First-principles data

Task: estimate the rev-vdW-DF2 result for OH(ad) → H(ad) + O(ad) on IrSi(011) (Si termination, b < a < c) (remark: not checked against measurements).
Answer: ΔE_rxn (species adsorbed separately) 1.06 eV